Simulation summary

LDA predicts that VSi2 (Fddd, No. 70) (remark: doubtful: it includes the strain energy of another functional's geometry) has a relative energy E_rel (reference: P6422 structure) of 25.35 meV per atom.